Calculations on MgZnHg4S5Se (space group Cm, #8) with HSE06 (remark: doubtful: it includes the strain energy of another functional's geometry) yield a ΔE_mix vs. Cm MgZn5S5Se and Cm MgHg5S5Se of 3.431 meV per atom.
With HSE06, we obtain for MgZn2Hg3S5Se (space group Cm) (remark: doubtful: it includes the strain energy of another functional's geometry) a ΔE_mix vs. Cm MgZn5S5Se and Cm MgHg5S5Se of 8.200 meV per atom.